Simulation summary

When AuSr2 [Pnnm] (under biaxial strain of +2.4% in the (010) plane) is calculated with PET-MAD-S 1.6 (machine-learned potential), the strain energy is 3.633 meV/atom and the mean in-plane stress σ∥ (positive = tensile) is 0.565 GPa.

When ordered Mg0.25Cd0.25Zn0.5Se0.5S0.5 [C2] (under biaxial strain of -0.75% in the (001) plane) is calculated with DFT-HSE06, the min. optical phonon freq. at Γ (imag. as negative) is 68.52 1/cm.

When ordered MgGe0.5Si0.5N2 [I-4] is calculated with PET-OMAD-S+D3(BJ) (machine-learned potential), the volume is 11.0 Å³/atom.

We ran DFT-PBEsol on Li2S4SnZn [I-42m] and found that its CBM effective mass is 0.25 m_e.

We ran DFT-PBEsol on Mg2GeO4 (magnesium orthogermanate) [Imma] and found that its speed of sound (shear waves, polycrystal) is 4.259 km/s and its elastic Debye temperature θD is 648.0 K. Measurements on Mg2GeO4 (olivine structure, Pnma) find a transverse speed of sound of 4.4 km/s (polycrystal, bulk density 4.028 g/cm3).

When reidite (ZrSiO4) [I41/a] (+0.8% biaxial strain in the (001) plane) is calculated with DFT-HSE06, the computed minimum vertical band gap is 6.057 eV, the strain energy is 1.965 meV/atom and the mean in-plane stress σ∥ (positive = tensile) is 3.988 GPa.

We ran r2SCAN+SOC on Ti5Ge [Cmmm] and found that its near-Fermi-level density of states (DOS, window half-width ≈ 0.2 eV) is 0.945 states/eV per atom.

When IrW3 [Pm-3n] (keeping the Cr3Ir lattice) is calculated with r2SCAN+SOC, the near-Fermi-level density of states (DOS, window half-width ≈ 0.2 eV) is 0.659 states/eV per atom.

We ran DFT-r2SCAN on ordered In0.4Ga0.4Al0.2N [Imm2] and found that its directional harmonic mean hole mass ⟨1/mh*⟩⁻¹ is 0.898 m_e.

When CoNiAgIr [Pmm2] (-1% uniaxial strain along [010]) is calculated with DFT-r2SCAN, the computed energy band gap is 0.00 eV.

We ran HSE06+D3 on FHO [P212121] (at 2 GPa) and found that its computed minimum vertical band gap is 6.439 eV.

We ran DFT-r2SCAN on Sn3Ge2C [I-4m2] (+2% uniaxial strain along [001], other dimensions held) (remark: without LO-TO splitting) and found that its highest Γ-point phonon frequency is 446 1/cm.